{"compound": "zincblende gallium arsenide", "space_group": "F-43m", "system": "nearest-neighbor V_{Ga}–N_{As} pair, charge -1, spin 1, about Cs symmetry, nucleus: Ga with 4 As at 2.46 to 2.49 Å, 4.5 Å from the atom with the most spin, mean of 2 alike", "method": "HSE06", "remark": "the isotropic part lacks core polarization", "principal value of A(⁶⁹Ga) closest to zero [MHz]": 9.69, "⁶⁹Ga principal hyperfine coupling constant (second largest in magnitude) [MHz]": 10.7, "⁶⁹Ga principal hyperfine coupling constant (largest in magnitude) [MHz]": 25.7}
{"compound": "monoclinic gallium oxide", "system": "point defect N_{O}, charge +2, spin 1/2, on the O site with 3 Ga at a mean 1.91 Å, about C1 symmetry, nucleus: Ga with 4 O at 1.79 to 1.96 Å, 2.8 Å from the atom with the most spin", "method": "HSE06", "remark": "the isotropic part lacks core polarization", "principal value of A(⁶⁹Ga) closest to zero [MHz]": -12.1, "⁶⁹Ga principal hyperfine coupling constant (second largest in magnitude) [MHz]": -14.3, "⁶⁹Ga principal hyperfine coupling constant (largest in magnitude) [MHz]": -15.9}